C$_{24}$H$_{28}$LiN$_{8}$S$_{4}$Sm (I$\bar{4}$); hybrid DFT (HSE06) (remark: 4f levels left out); theoretical bandgap energy 3.3 eV
NaGdCu$_{2}$F$_{8}$ (I422); hybrid DFT (HSE06); theoretical bandgap energy 5.3 eV
GdFePoO$_{6}$ (P$\bar{3}$1c); hybrid DFT (HSE06); theoretical bandgap energy 2.5 eV
Pt3Cu (R-3m); DFT (r2SCAN); theoretical bandgap energy 0.0 eV
Cs$_{2}$CeSnS$_{4}$ (P2/m); hybrid DFT (HSE06); theoretical bandgap energy 0.9 eV
CaScCu$_{2}$Si$_{2}$ (P$\bar{3}$m1); DFT (r2SCAN); theoretical bandgap energy 0.0 eV
Na$_{3}$Y$_{2}$ScO$_{6}$ (C2/m); DFT (r2SCAN); theoretical bandgap energy 4.9 eV
RhPd$_{2}$Ag (P4/mmm); hybrid DFT (HSE06); theoretical bandgap energy 0.0 eV
LaAgP2Se6 (P-31c); hybrid DFT (HSE06); theoretical bandgap energy 2.3 eV
Ti2Ni9Ge (P4/mmm); DFT (r2SCAN); theoretical bandgap energy 0.0 eV
MgAuSb (F$\bar{4}$3m); DFT (r2SCAN); theoretical bandgap energy 0.0 eV
CaGaF$_{5}$ (P2$_{1}$2$_{1}$2$_{1}$); hybrid DFT (HSE06); theoretical bandgap energy 8.4 eV
SrPa$_{2}$Se$_{6}$ (P$\bar{3}$1m); r2SCAN+rVV10; theoretical bandgap energy 1.7 eV
Y$_{3}$ScO$_{6}$ (Cmc2$_{1}$); hybrid DFT (HSE06); theoretical bandgap energy 5.4 eV
Ag$_{4}$Se$_{2}$F (Cmcm); DFT (r2SCAN); theoretical bandgap energy 0.0 eV
Tl$_{2}$AgUS$_{4}$ (P2/m); hybrid DFT (HSE06); theoretical bandgap energy 0.8 eV